Calculated properties

* SnCuBaSb (Cmcm): PBEsol (remark: without LO-TO splitting) top optical phonon 178 cm⁻¹
* PtCo3N (Pm-3m), -2% isotropic strain within the (001) plane: PBEsol (remark: without LO-TO splitting) top optical phonon 650 cm⁻¹